Relaxed structures from a DFT study of interstitial He at the coherent twin boundary on (111) in GaP (F-43m); a rotation twin

They can include metastable forms, forms that only their symmetry keeps from distorting, and reference structures, such as a clean host or a free molecule. Many lattices were held, and may come from another functional. Learned potentials proposed many of the starting structures, and made any amorphous part.

A periodic cell with the fault and a point defect at one site (144 Ga, 1 He and 144 P atoms), relaxed in r2SCAN:
289
Lattice="11.5961 -6.695 0 0 13.3901 0 0 0 37.8991" pbc="T T T"
P 5.804 -3.351 2.356
P 9.669 -3.351 2.355
P 0.005 -0.003 2.356
P 3.871 -0.004 2.355
P 7.737 -0.003 2.355
P 1.938 3.344 2.355
P 5.804 3.344 2.356
P 9.669 3.344 2.355
P 0.006 6.692 2.356
P 3.871 6.692 2.355
P 7.736 6.692 2.355
P 1.938 10.039 2.355
Ga 7.737 -4.467 3.144
Ga 1.939 -1.119 3.144
Ga 5.804 -1.119 3.144
Ga 9.669 -1.12 3.144
Ga 0.006 2.229 3.144
Ga 3.871 2.228 3.144
Ga 7.737 2.228 3.145
Ga 1.939 5.576 3.144
Ga 5.804 5.576 3.144
Ga 9.669 5.575 3.144
Ga 0.006 8.924 3.144
Ga 3.871 8.923 3.144
P 7.736 -4.467 5.511
P 1.938 -1.119 5.511
P 5.804 -1.119 5.51
P 9.669 -1.119 5.51
P 0.006 2.228 5.511
P 3.871 2.229 5.51
P 7.736 2.228 5.511
P 1.938 5.576 5.511
P 5.804 5.576 5.51
P 9.669 5.576 5.51
P 0.006 8.923 5.51
P 3.871 8.924 5.51
Ga 9.669 -5.582 6.299
Ga 3.871 -2.235 6.298
Ga 7.737 -2.234 6.298
Ga 1.939 1.113 6.298
Ga 5.804 1.112 6.298
Ga 9.669 1.113 6.299
Ga 0.006 4.46 6.298
Ga 3.871 4.46 6.299
Ga 7.737 4.46 6.298
Ga 1.939 7.808 6.298
Ga 5.804 7.807 6.298
Ga 0.006 11.155 6.298
P 9.666 -5.581 8.664
P 3.868 -2.234 8.664
P 7.734 -2.233 8.663
P 1.935 1.114 8.664
P 5.801 1.114 8.664
P 9.666 1.114 8.664
P 0.003 4.462 8.664
P 3.868 4.461 8.664
P 7.733 4.462 8.664
P 1.935 7.809 8.664
P 5.801 7.809 8.664
P 0.002 11.157 8.664
Ga 5.801 -3.349 9.456
Ga 9.666 -3.349 9.457
Ga 0.003 -0.002 9.457
Ga 3.868 -0.002 9.457
Ga 7.733 -0.001 9.457
Ga 1.935 3.346 9.457
Ga 5.801 3.346 9.458
Ga 9.666 3.346 9.457
Ga 0.003 6.693 9.457
Ga 3.868 6.693 9.457
Ga 7.733 6.694 9.457
Ga 1.935 10.041 9.457
P 5.798 -3.348 11.835
P 9.664 -3.348 11.835
P 0 0 11.836
P 3.866 0 11.835
P 7.731 0 11.835
P 1.933 3.347 11.835
P 5.798 3.347 11.836
P 9.664 3.347 11.835
P 0 6.695 11.836
P 3.866 6.695 11.835
P 7.731 6.695 11.835
P 1.933 10.042 11.836
Ga 9.663 -5.58 12.626
Ga 3.866 -2.232 12.626
Ga 7.731 -2.232 12.625
Ga 1.933 1.115 12.626
Ga 5.798 1.116 12.626
Ga 9.664 1.116 12.626
Ga 0 4.463 12.626
Ga 3.865 4.463 12.626
Ga 7.731 4.463 12.626
Ga 1.933 7.811 12.626
Ga 5.798 7.811 12.626
Ga 0 11.158 12.626
P 9.662 -5.578 14.99
P 3.864 -2.23 14.99
P 7.729 -2.23 14.99
P 11.595 -2.23 14.99
P 1.931 1.117 14.99
P 5.796 1.118 14.99
P 9.662 1.118 14.99
P 3.864 4.465 14.991
P 7.729 4.465 14.991
P 11.595 4.465 14.991
P 1.931 7.813 14.991
P 5.797 7.813 14.99
Ga 7.729 -4.462 15.778
Ga 11.595 -4.461 15.778
Ga 1.931 -1.114 15.779
Ga 5.796 -1.113 15.778
Ga 9.661 -1.114 15.778
Ga 3.863 2.233 15.779
Ga 7.729 2.233 15.778
Ga 11.594 2.234 15.778
Ga 1.931 5.581 15.779
Ga 5.796 5.582 15.778
Ga 9.661 5.581 15.778
Ga 3.863 8.929 15.778
P 7.729 -4.461 18.144
P 1.931 -1.113 18.145
P 5.796 -1.113 18.145
P 9.662 -1.114 18.144
P -0.001 2.233 18.143
P 3.863 2.233 18.145
P 7.727 2.234 18.144
P 11.593 2.234 18.144
P 1.93 5.582 18.145
P 5.796 5.582 18.145
P 9.66 5.581 18.144
P 3.863 8.931 18.144
Ga 11.593 -6.693 18.932
Ga 5.796 -3.345 18.932
Ga 9.663 -3.346 18.931
Ga 3.863 0.002 18.936
Ga 7.729 0.002 18.932
Ga 11.593 0.003 18.933
Ga 9.659 3.349 18.931
Ga 1.931 3.35 18.932
Ga 5.795 3.351 18.933
Ga 3.863 6.699 18.931
Ga 7.728 6.698 18.933
Ga 1.93 10.045 18.932
P 11.591 -6.692 21.299
P 5.795 -3.344 21.299
P 9.663 -3.347 21.297
P 3.861 0.004 21.303
P 7.727 0.003 21.298
P 11.591 0.004 21.3
P 9.654 3.349 21.298
P 1.929 3.353 21.298
P 5.793 3.352 21.299
P 3.86 6.704 21.297
P 7.726 6.699 21.3
P 1.927 10.046 21.298
Ga 9.659 -5.577 22.089
Ga 7.731 -2.231 22.081
Ga 11.593 -2.228 22.089
Ga 1.925 1.121 22.089
Ga 5.796 1.12 22.089
Ga 9.658 1.118 22.09
Ga 3.861 4.473 22.081
Ga 7.724 4.468 22.09
Ga 11.586 4.464 22.081
Ga 1.926 7.816 22.09
Ga 5.794 7.816 22.089
Ga 3.86 11.159 22.089
P 7.75 -2.242 24.447
P 3.86 4.496 24.448
P 11.566 4.454 24.448
P 11.594 -2.227 24.457
P 1.921 1.123 24.452
P 5.8 1.123 24.452
P 9.656 1.116 24.457
P 7.722 4.467 24.457
P 1.924 7.818 24.457
P 5.794 7.817 24.457
P 9.659 7.812 24.457
P 3.861 11.154 24.452
Ga 11.59 -4.459 25.245
Ga 5.832 -1.134 25.232
Ga 9.667 -1.112 25.249
Ga 7.726 2.235 25.246
Ga 11.586 2.228 25.249
Ga 3.86 2.279 25.232
Ga 1.922 5.591 25.249
Ga 5.797 5.591 25.249
Ga 9.648 5.583 25.249
Ga 3.859 8.93 25.246
Ga 7.729 8.922 25.249
Ga 1.89 12.255 25.232
He 3.86 0.003 26.038
P 7.729 -4.463 27.614
P 5.802 -1.117 27.62
P 9.662 -1.115 27.614
P -0.001 2.232 27.613
P 3.862 2.243 27.62
P 7.725 2.233 27.614
P 11.591 2.233 27.614
P 1.929 5.584 27.614
P 5.795 5.584 27.615
P 9.657 5.58 27.614
P 3.862 8.932 27.613
P 1.921 12.273 27.619
Ga 5.798 -3.345 28.41
Ga 9.663 -3.348 28.407
Ga 7.73 -0.001 28.41
Ga 11.593 0.002 28.408
Ga 9.657 3.347 28.407
Ga 1.93 3.353 28.41
Ga 5.793 3.353 28.41
Ga 3.862 6.701 28.407
Ga 7.728 6.697 28.409
Ga 11.59 6.694 28.41
Ga 1.926 10.045 28.41
Ga 3.861 0.003 28.457
P 11.594 -6.693 30.789
P 5.798 -3.348 30.789
P 9.662 -3.346 30.787
P 3.864 0.002 30.818
P 7.732 0.002 30.789
P 5.799 3.35 30.79
P 9.663 3.349 30.787
P 1.93 3.35 30.789
P -0.001 6.696 30.788
P 3.865 6.696 30.787
P 7.73 6.696 30.788
P 1.932 10.042 30.79
Ga 7.731 -4.463 31.579
Ga 11.595 -4.462 31.58
Ga 5.805 -1.119 31.585
Ga 9.664 -1.115 31.579
Ga 3.865 2.242 31.586
Ga 7.731 2.233 31.58
Ga 11.595 2.232 31.579
Ga 1.932 5.582 31.579
Ga 5.798 5.581 31.579
Ga 9.662 5.58 31.579
Ga 3.865 8.927 31.58
Ga 1.925 12.271 31.586
P 7.733 -4.464 33.945
P 5.801 -1.117 33.949
P 9.665 -1.116 33.945
P 0.001 2.231 33.945
P 3.867 2.234 33.949
P 7.732 2.232 33.945
P 1.934 5.579 33.945
P 5.8 5.579 33.945
P 9.665 5.578 33.945
P 0.001 8.926 33.945
P 3.867 8.926 33.945
P 1.932 12.273 33.949
Ga 9.665 -5.58 34.733
Ga 3.867 -2.233 34.734
Ga 7.735 -2.233 34.735
Ga 1.934 1.116 34.734
Ga 5.801 1.115 34.734
Ga 9.665 1.115 34.733
Ga 0.002 4.463 34.733
Ga 3.867 4.466 34.735
Ga 7.733 4.463 34.734
Ga 1.935 7.811 34.733
Ga 5.8 7.81 34.733
Ga 0 11.156 34.735
P 9.667 -5.581 37.1
P 3.869 -2.234 37.1
P 7.734 -2.234 37.101
P 1.935 1.114 37.1
P 5.801 1.115 37.1
P 9.667 1.114 37.1
P 0.003 4.462 37.1
P 3.869 4.462 37.101
P 7.733 4.462 37.1
P 1.936 7.81 37.1
P 5.801 7.81 37.1
P 0.002 11.157 37.101
Ga 5.802 -3.349 37.889
Ga 9.667 -3.349 37.888
Ga 0.003 -0.002 37.889
Ga 3.868 -0.002 37.887
Ga 7.734 -0.002 37.887
Ga 1.936 3.346 37.888
Ga 5.802 3.346 37.889
Ga 9.666 3.346 37.888
Ga 0.004 6.693 37.889
Ga 3.868 6.694 37.888
Ga 7.734 6.694 37.887
Ga 1.936 10.041 37.887

A periodic cell with the fault and a point defect at one site (144 Ga, 1 He and 144 P atoms), relaxed in r2SCAN:
289
Lattice="11.5961 -6.695 0 0 13.3901 0 0 0 37.8991" pbc="T T T"
P 5.803 -3.351 2.354
P 9.669 -3.351 2.353
P 0.005 -0.003 2.354
P 3.871 -0.003 2.353
P 7.736 -0.003 2.353
P 1.938 3.344 2.353
P 5.803 3.344 2.354
P 9.668 3.344 2.353
P 0.005 6.692 2.354
P 3.87 6.692 2.353
P 7.736 6.692 2.353
P 1.938 10.039 2.353
Ga 7.736 -4.466 3.142
Ga 1.938 -1.119 3.142
Ga 5.803 -1.119 3.142
Ga 9.668 -1.119 3.142
Ga 0.005 2.229 3.142
Ga 3.87 2.228 3.142
Ga 7.736 2.229 3.142
Ga 1.938 5.576 3.142
Ga 5.803 5.576 3.142
Ga 9.668 5.576 3.142
Ga 0.005 8.924 3.142
Ga 3.87 8.923 3.142
P 7.735 -4.465 5.509
P 1.937 -1.117 5.509
P 5.802 -1.118 5.509
P 9.668 -1.118 5.509
P 0.004 2.23 5.508
P 3.87 2.23 5.509
P 7.735 2.23 5.509
P 1.937 5.577 5.509
P 5.802 5.577 5.509
P 9.668 5.577 5.509
P 0.004 8.925 5.508
P 3.87 8.925 5.508
Ga 9.667 -5.581 6.297
Ga 3.869 -2.233 6.297
Ga 7.735 -2.233 6.297
Ga 1.937 1.114 6.297
Ga 5.802 1.114 6.297
Ga 9.667 1.114 6.297
Ga 0.004 4.461 6.297
Ga 3.869 4.462 6.297
Ga 7.735 4.462 6.297
Ga 1.937 7.809 6.297
Ga 5.802 7.809 6.297
Ga 0.004 11.156 6.297
P 9.666 -5.579 8.662
P 3.868 -2.232 8.662
P 7.733 -2.232 8.662
P 1.935 1.116 8.662
P 5.801 1.116 8.662
P 9.666 1.116 8.662
P 0.003 4.463 8.662
P 3.868 4.463 8.663
P 7.733 4.463 8.662
P 1.936 7.811 8.662
P 5.8 7.811 8.662
P 0.003 11.159 8.662
Ga 5.8 -3.347 9.456
Ga 9.666 -3.347 9.455
Ga 0.002 0 9.456
Ga 3.867 0.001 9.455
Ga 7.733 0 9.455
Ga 1.935 3.348 9.456
Ga 5.801 3.348 9.457
Ga 9.666 3.347 9.455
Ga 0.003 6.695 9.455
Ga 3.868 6.695 9.456
Ga 7.732 6.695 9.454
Ga 1.935 10.043 9.455
P 11.595 -6.693 11.834
P 5.797 -3.344 11.834
P 9.663 -3.345 11.834
P 3.865 0.004 11.833
P 7.732 0.002 11.834
P 9.664 3.35 11.834
P 1.933 3.35 11.835
P 5.798 3.35 11.835
P 0.002 6.697 11.833
P 3.865 6.697 11.835
P 7.729 6.697 11.832
P 1.933 10.046 11.834
Ga 9.66 -5.578 12.623
Ga 3.865 -2.226 12.623
Ga 7.73 -2.229 12.625
Ga 1.931 1.118 12.624
Ga 5.799 1.119 12.623
Ga 9.665 1.117 12.622
Ga -0.001 4.465 12.624
Ga 3.865 4.466 12.629
Ga 7.731 4.465 12.624
Ga 1.933 7.814 12.624
Ga 5.797 7.814 12.624
Ga 0 11.161 12.625
P 3.863 -2.223 14.988
P 7.729 -2.229 14.99
P 11.594 -2.229 14.989
P 1.929 1.119 14.989
P 5.797 1.119 14.988
P 9.666 1.116 14.987
P 3.864 4.467 14.993
P 7.729 4.466 14.988
P 11.594 4.467 14.99
P 1.931 7.815 14.989
P 5.796 7.815 14.989
P 9.657 7.812 14.987
Ga 7.727 -4.46 15.78
Ga 11.589 -4.463 15.77
Ga 1.929 -1.111 15.78
Ga 5.797 -1.111 15.779
Ga 9.661 -1.115 15.778
Ga 3.863 2.232 15.779
Ga 7.733 2.232 15.769
Ga 1.928 5.584 15.779
Ga 5.799 5.584 15.78
Ga 9.661 5.581 15.779
Ga 0 8.931 15.779
Ga 3.863 8.935 15.77
P 7.725 -4.46 18.147
P 11.57 -4.475 18.137
P 1.928 -1.11 18.147
P 5.797 -1.111 18.146
P 9.662 -1.116 18.146
P 3.862 2.227 18.141
P 7.752 2.22 18.136
P 1.923 5.586 18.142
P 5.802 5.586 18.142
P 9.659 5.579 18.146
P 0 8.93 18.146
P 3.863 8.957 18.137
Ga 5.8 -3.338 18.939
Ga 9.652 -3.344 18.938
Ga 3.863 0.002 18.935
Ga 7.732 -0.005 18.938
Ga 11.593 0.003 18.934
Ga 1.891 3.328 18.923
Ga 5.833 3.328 18.922
Ga 9.669 3.35 18.938
Ga 3.862 6.742 18.923
Ga 7.728 6.698 18.935
Ga 11.589 6.69 18.939
Ga 1.925 10.052 18.938
He 3.862 4.467 19.726
P 5.795 -3.342 21.305
P 9.658 -3.346 21.305
P 3.862 0.006 21.304
P 7.73 0.002 21.304
P 1.922 3.346 21.311
P 5.802 3.346 21.311
P 9.662 3.349 21.304
P -0.001 6.696 21.303
P 3.862 6.706 21.311
P 7.725 6.696 21.304
P 11.59 6.697 21.305
P 1.929 10.048 21.305
Ga 3.862 -2.225 22.093
Ga 7.727 -2.229 22.094
Ga 11.59 -2.232 22.096
Ga 1.926 1.118 22.096
Ga 5.798 1.118 22.096
Ga 9.664 1.117 22.093
Ga 3.862 4.466 22.142
Ga 7.729 4.463 22.096
Ga 11.592 4.466 22.094
Ga 1.93 7.817 22.096
Ga 5.793 7.817 22.096
Ga 9.656 7.812 22.093
P 9.662 -5.577 24.461
P 3.863 -2.23 24.461
P 7.729 -2.23 24.462
P 11.592 -2.229 24.463
P 1.93 1.115 24.463
P 5.797 1.116 24.463
P 9.661 1.118 24.461
P 3.863 4.465 24.493
P 7.73 4.466 24.463
P 11.594 4.466 24.462
P 1.929 7.814 24.463
P 5.797 7.814 24.464
Ga 7.73 -4.461 25.251
Ga 11.594 -4.461 25.25
Ga 1.931 -1.116 25.251
Ga 5.796 -1.116 25.251
Ga 9.66 -1.113 25.251
Ga 3.863 2.225 25.257
Ga 7.729 2.233 25.251
Ga 11.592 2.234 25.251
Ga 1.924 5.585 25.258
Ga 5.803 5.585 25.258
Ga 9.662 5.582 25.251
Ga 3.863 8.928 25.251
P 7.731 -4.462 27.617
P 1.933 -1.117 27.617
P 5.798 -1.116 27.617
P 9.663 -1.115 27.617
P 0 2.232 27.616
P 3.865 2.229 27.621
P 7.731 2.232 27.616
P 11.595 2.232 27.617
P 1.931 5.581 27.621
P 5.8 5.581 27.621
P 9.664 5.581 27.617
P 3.865 8.927 27.616
Ga 5.798 -3.348 28.41
Ga 9.664 -3.347 28.41
Ga 0.001 0 28.41
Ga 3.865 -0.002 28.412
Ga 7.73 0 28.41
Ga 11.594 0.001 28.413
Ga 1.932 3.347 28.41
Ga 5.799 3.347 28.411
Ga 9.663 3.349 28.41
Ga 3.865 6.696 28.411
Ga 7.732 6.697 28.412
Ga 1.932 10.042 28.41
P 5.801 -3.35 30.788
P 9.667 -3.349 30.788
P 0.003 -0.002 30.789
P 3.869 -0.003 30.79
P 7.733 -0.002 30.788
P 1.936 3.345 30.788
P 5.801 3.345 30.789
P 9.666 3.346 30.788
P 0.002 6.694 30.79
P 3.869 6.693 30.789
P 7.735 6.693 30.79
P 1.936 10.04 30.788
Ga 7.735 -4.465 31.579
Ga 1.936 -1.119 31.579
Ga 5.802 -1.119 31.579
Ga 9.666 -1.118 31.579
Ga 0.004 2.229 31.579
Ga 3.869 2.229 31.578
Ga 7.734 2.229 31.579
Ga 1.936 5.577 31.578
Ga 5.802 5.577 31.579
Ga 9.667 5.577 31.579
Ga 0.003 8.925 31.579
Ga 3.869 8.925 31.579
P 7.736 -4.467 33.944
P 1.937 -1.119 33.944
P 5.803 -1.12 33.944
P 9.668 -1.119 33.944
P 0.005 2.228 33.943
P 3.87 2.228 33.943
P 7.736 2.228 33.944
P 1.937 5.576 33.943
P 5.803 5.576 33.944
P 9.668 5.576 33.944
P 0.005 8.923 33.944
P 3.87 8.923 33.944
Ga 9.668 -5.583 34.732
Ga 3.87 -2.235 34.732
Ga 7.736 -2.235 34.732
Ga 1.938 1.112 34.731
Ga 5.803 1.112 34.731
Ga 9.668 1.112 34.732
Ga 0.005 4.459 34.731
Ga 3.87 4.46 34.731
Ga 7.736 4.46 34.732
Ga 1.938 7.808 34.731
Ga 5.803 7.807 34.731
Ga 0.005 11.155 34.732
P 9.668 -5.583 37.098
P 3.87 -2.235 37.098
P 7.735 -2.235 37.098
P 1.937 1.113 37.098
P 5.802 1.113 37.098
P 9.668 1.112 37.098
P 0.004 4.46 37.098
P 3.87 4.46 37.098
P 7.735 4.46 37.098
P 1.937 7.808 37.098
P 5.802 7.808 37.098
P 0.004 11.155 37.098
Ga 5.802 -3.351 37.886
Ga 9.668 -3.351 37.885
Ga 0.004 -0.003 37.886
Ga 3.869 -0.003 37.885
Ga 7.735 -0.003 37.885
Ga 1.937 3.345 37.885
Ga 5.802 3.344 37.886
Ga 9.667 3.344 37.885
Ga 0.004 6.692 37.886
Ga 3.869 6.692 37.885
Ga 7.735 6.692 37.885
Ga 1.937 10.04 37.885

A periodic cell with the fault and a point defect at one site (144 Ga, 1 He and 144 P atoms), relaxed in r2SCAN:
289
Lattice="11.5961 -6.695 0 0 13.3901 0 0 0 37.8991" pbc="T T T"
P 5.798 -3.344 2.352
P 9.664 -3.343 2.352
P 0.001 0.004 2.353
P 3.866 0.004 2.352
P 7.731 0.004 2.352
P 1.933 3.352 2.353
P 5.799 3.351 2.352
P 9.664 3.352 2.352
P 0 6.699 2.352
P 3.866 6.699 2.352
P 7.731 6.699 2.352
P 1.933 10.047 2.352
Ga 7.731 -4.459 3.14
Ga 1.933 -1.112 3.141
Ga 5.799 -1.112 3.141
Ga 9.664 -1.112 3.14
Ga 0 2.236 3.141
Ga 3.866 2.236 3.141
Ga 7.732 2.236 3.14
Ga 1.933 5.583 3.141
Ga 5.799 5.583 3.14
Ga 9.664 5.583 3.141
Ga 0.001 8.93 3.14
Ga 3.866 8.93 3.14
P 7.73 -4.459 5.506
P 1.932 -1.112 5.507
P 5.797 -1.112 5.507
P 9.663 -1.111 5.507
P 0 2.235 5.507
P 3.865 2.236 5.508
P 7.731 2.236 5.507
P 1.932 5.583 5.508
P 5.798 5.583 5.507
P 9.663 5.583 5.508
P 0 8.93 5.507
P 3.865 8.93 5.507
Ga 9.662 -5.574 6.295
Ga 3.865 -2.229 6.295
Ga 7.73 -2.227 6.296
Ga 1.933 1.12 6.296
Ga 5.798 1.12 6.295
Ga 9.663 1.12 6.296
Ga -0.001 4.467 6.295
Ga 3.866 4.468 6.295
Ga 7.731 4.467 6.296
Ga 1.932 7.815 6.296
Ga 5.798 7.815 6.295
Ga 0 11.162 6.294
P 9.661 -5.577 8.66
P 3.865 -2.231 8.66
P 7.73 -2.23 8.661
P 11.595 -2.229 8.66
P 1.932 1.118 8.661
P 5.799 1.118 8.66
P 9.663 1.118 8.662
P 3.866 4.466 8.66
P 7.73 4.465 8.661
P 1.932 7.812 8.661
P 5.797 7.813 8.661
P -0.001 11.159 8.659
Ga 11.593 6.695 9.449
Ga 5.798 -3.346 9.455
Ga 9.663 -3.346 9.455
Ga 3.867 0.001 9.451
Ga 7.731 0.001 9.455
Ga 5.798 3.349 9.456
Ga 9.662 3.349 9.455
Ga 1.933 3.352 9.451
Ga 0 6.697 9.456
Ga 3.865 6.697 9.455
Ga 7.729 6.697 9.455
Ga 1.932 10.044 9.455
P 5.798 -3.348 11.834
P 9.662 -3.347 11.834
P 3.869 -0.002 11.827
P 7.731 0 11.833
P 11.595 0.001 11.834
P 5.797 3.348 11.835
P 9.661 3.347 11.834
P 1.932 3.354 11.827
P 3.864 6.696 11.834
P 7.728 6.695 11.833
P 11.59 6.693 11.826
P 1.931 10.043 11.834
Ga 9.661 -5.579 12.624
Ga 7.729 -2.231 12.626
Ga 11.594 -2.23 12.624
Ga 1.932 1.116 12.593
Ga 5.799 1.116 12.624
Ga 9.662 1.116 12.626
Ga 3.865 4.465 12.625
Ga 7.73 4.464 12.627
Ga 11.594 4.463 12.624
Ga 1.931 7.811 12.626
Ga 5.797 7.811 12.626
Ga 3.865 11.157 12.624
P 1.932 1.115 14.943
P 7.728 -2.233 14.992
P 11.594 -2.229 14.99
P 5.802 1.115 14.99
P 9.663 1.114 14.992
P 3.867 4.465 14.99
P 7.732 4.462 14.992
P 11.594 4.458 14.99
P 1.932 7.808 14.992
P 5.798 7.809 14.992
P 9.659 7.809 14.99
P 3.867 11.152 14.99
Ga 11.587 -4.46 15.776
Ga 5.796 -1.117 15.782
Ga 9.66 -1.117 15.782
Ga 3.873 2.234 15.776
Ga 7.733 2.231 15.782
Ga 1.932 5.576 15.782
Ga 5.8 5.578 15.782
Ga 9.664 5.578 15.782
Ga 0 8.922 15.782
Ga 3.865 8.922 15.781
Ga 7.728 8.926 15.781
Ga 1.933 12.263 15.774
He 1.934 1.114 17.356
P 5.801 -1.121 18.15
P 9.658 -1.114 18.15
P 7.739 2.23 18.149
P 11.594 2.22 18.149
P 1.932 5.579 18.15
P 5.804 5.582 18.149
P 9.662 5.575 18.15
P 3.867 8.916 18.149
P 7.723 8.926 18.149
P 11.556 -4.444 18.167
P 3.906 2.251 18.166
P 1.933 12.224 18.165
Ga 3.873 -0.008 18.944
Ga 7.729 0.001 18.938
Ga 11.593 -0.007 18.94
Ga 9.668 3.344 18.939
Ga 1.933 3.352 18.945
Ga 3.868 6.688 18.939
Ga 7.733 6.696 18.938
Ga 11.59 6.687 18.947
Ga 5.793 10.038 18.94
Ga 9.638 -3.336 18.951
Ga 5.825 3.36 18.951
Ga 1.933 10.009 18.951
P 9.659 -3.349 21.315
P 3.869 -0.006 21.31
P 7.731 -0.005 21.306
P 1.934 3.345 21.311
P 5.805 3.346 21.315
P 9.666 3.342 21.307
P 0 6.689 21.308
P 3.867 6.689 21.306
P 7.733 6.691 21.306
P 1.934 10.03 21.315
P 5.798 10.037 21.307
P 0 13.383 21.312
Ga 7.728 -2.234 22.101
Ga 1.934 1.111 22.095
Ga 5.801 1.112 22.098
Ga 9.664 1.11 22.096
Ga -0.001 4.458 22.099
Ga 3.869 4.459 22.097
Ga 7.737 4.461 22.1
Ga 1.934 7.8 22.1
Ga 5.8 7.805 22.095
Ga 9.664 7.807 22.098
Ga 0.002 11.15 22.098
Ga 3.866 11.151 22.097
P 7.73 -2.235 24.466
P 1.935 1.111 24.462
P 5.8 1.112 24.464
P 9.665 1.111 24.463
P 0.001 4.459 24.465
P 3.868 4.459 24.464
P 7.735 4.46 24.466
P 1.934 7.804 24.466
P 5.8 7.806 24.462
P 9.665 7.807 24.464
P 0.002 11.153 24.464
P 3.867 11.153 24.464
Ga 5.798 -1.12 25.253
Ga 9.664 -1.12 25.252
Ga 0.002 2.227 25.252
Ga 3.867 2.227 25.251
Ga 7.733 2.227 25.252
Ga 1.935 5.573 25.253
Ga 5.801 5.575 25.252
Ga 9.667 5.575 25.253
Ga 0.002 8.921 25.252
Ga 3.867 8.921 25.251
Ga 7.732 8.922 25.252
Ga 1.935 12.27 25.251
P 1.934 -1.118 27.616
P 5.798 -1.118 27.618
P 9.665 -1.118 27.617
P 0.002 2.229 27.617
P 3.867 2.23 27.616
P 7.732 2.229 27.617
P 1.934 5.576 27.617
P 5.8 5.577 27.617
P 9.666 5.577 27.618
P 0.002 8.924 27.617
P 3.867 8.925 27.616
P 7.732 8.924 27.617
Ga 5.8 -3.35 28.41
Ga 9.665 -3.35 28.41
Ga 0.002 -0.002 28.411
Ga 3.866 -0.001 28.41
Ga 7.732 -0.002 28.41
Ga 1.934 3.345 28.409
Ga 5.799 3.345 28.409
Ga 9.665 3.345 28.409
Ga 0.001 6.693 28.41
Ga 3.867 6.693 28.409
Ga 7.732 6.693 28.41
Ga 1.935 10.04 28.409
P 5.801 -3.348 30.788
P 9.666 -3.348 30.788
P 0.003 -0.001 30.789
P 3.868 0 30.788
P 7.733 0 30.788
P 1.935 3.347 30.788
P 5.8 3.347 30.788
P 9.666 3.347 30.788
P 0.003 6.694 30.788
P 3.868 6.695 30.788
P 7.733 6.695 30.788
P 1.935 10.042 30.788
Ga 7.734 -4.464 31.578
Ga 1.936 -1.116 31.579
Ga 5.801 -1.116 31.578
Ga 9.666 -1.116 31.578
Ga 0.003 2.231 31.578
Ga 3.868 2.231 31.578
Ga 7.733 2.232 31.578
Ga 1.936 5.579 31.578
Ga 5.801 5.579 31.578
Ga 9.666 5.579 31.578
Ga 0.003 8.926 31.578
Ga 3.868 8.927 31.578
P 7.734 -4.462 33.943
P 1.936 -1.114 33.944
P 5.801 -1.114 33.943
P 9.667 -1.114 33.943
P 0.003 2.233 33.943
P 3.869 2.233 33.943
P 7.734 2.233 33.943
P 1.936 5.581 33.943
P 5.801 5.581 33.943
P 9.667 5.581 33.943
P 0.003 8.928 33.943
P 3.869 8.928 33.943
Ga 9.666 -5.577 34.731
Ga 3.868 -2.23 34.731
Ga 7.734 -2.23 34.731
Ga 1.937 1.118 34.731
Ga 5.801 1.117 34.731
Ga 9.666 1.118 34.731
Ga 0.003 4.465 34.731
Ga 3.868 4.465 34.731
Ga 7.734 4.465 34.731
Ga 1.936 7.813 34.731
Ga 5.801 7.812 34.731
Ga 0.003 11.16 34.731
P 9.665 -5.577 37.097
P 3.867 -2.23 37.097
P 7.732 -2.229 37.097
P 1.934 1.118 37.097
P 5.799 1.118 37.097
P 9.665 1.118 37.097
P 0.001 4.465 37.097
P 3.866 4.465 37.097
P 7.732 4.466 37.097
P 1.934 7.813 37.097
P 5.799 7.813 37.097
P 0.001 11.161 37.097
Ga 5.799 -3.345 37.884
Ga 9.665 -3.345 37.885
Ga 0.001 0.002 37.885
Ga 3.866 0.002 37.885
Ga 7.732 0.002 37.885
Ga 1.934 3.35 37.885
Ga 5.799 3.35 37.885
Ga 9.664 3.35 37.885
Ga 0.001 6.697 37.885
Ga 3.866 6.697 37.885
Ga 7.732 6.697 37.885
Ga 1.934 10.045 37.885
